First-principles data

| Formula | System | Functional | Remark | C_Q(¹⁷O) [MHz] |
|---|---|---|---|---|
| InGaZnO4 with an amorphous structure | O atom (bonded to 3 In and 1 Zn at 2.00 to 2.35 Å), defect-free, melt-quenched sample 2 | LAK on r2SCAN geometries | such values missed their lab check; a learned potential made the glass | -1.65 |